First-principles data

Crystal, Case, Functional, Remark, Segregation energy from an interstitial site in bulk Cu (negative if bound) [eV]
"C in fcc Cu at the Σ = 11 symmetric tilt boundary, GB plane (332), rotation axis [1-10]", "Cu substitutional site, 0.4 Å off the boundary plane, 1 solute/1.20 nm²", DFT-r2SCAN, this method missed its lab check; the solute relaxes over 1 Å off that site, -0.12